Simulation summary

RPBE ΔSCF on r2SCAN+rVV10 geometries gives a surface Cu atom (bonded to 11 Cu, and to Co of the adsorbate; 1.2 Å below the adsorbate-free surface's top heavy atom) beside the adsorbed product of the step CoCp(CO)2 → Co(C5H5)(CO)* + CO* on clean Cu(110) (coverage 0.93 per nm²) (remark: its lab check passed, but had no case like this; the product may have lower forms) a Cu 2p3/2 core-level binding energy relative to EF (calibrated against one experimental peak) of 932.70 eV and a copper 2p3/2 core-electron binding energy shift (ΔCEBE) from the same level in the substrate of -0.11 eV.
ωB97M-V/SMD//B3LYP-D4 predicts that the SiF3-N(CH3)2 cluster model of SiCN at the second transition state of Si–N cleavage by HF(aq) with H3O⁺(aq) (3 further explicit waters, etchant at 1 mol/L, its parts already together, associative path; at this point: Si-O forms) has a WBI of the Si–N bond to the leaving group of 0.47, a central Si atomic charge (IAO) of 2.03 e, an intrinsic atomic orbital (IAO) charge of the departing nitrogen of -0.48 e and a Wiberg bond index (WBI) for the incipient Si–O bond of 0.07.
PBEsol on r2SCAN geometries predicts that Ga_i in amorphous Ta4N (relaxed from the largest voids, mean over sites) (remark: the same calculation in r2SCAN missed its lab check; a learned potential made the glass; single hops understate the barrier to diffusion) has a lowest hopping barrier (single jump) of 2.12 eV and a dissolution energy at the saddle point of the lowest-barrier hop, relative to bulk Ga of 1.43 eV.
HSE06 on r2SCAN+rVV10 geometries predicts that gallium-doped Hf0.5Zr0.5O2 in the polar Pca2_1 phase, Ga on 12.5% of cation sites with compensating V_O on 3.12% of O sites ((001) film at +2% biaxial strain, one quasi-random Hf14Zr14Ga4O62 cell, lowest unconstrained path found for polarization reversal in 32 formula units) (remark: the polar phase is strongly distorted) has a calculated E_gap (at the transition state) of 5.43 eV.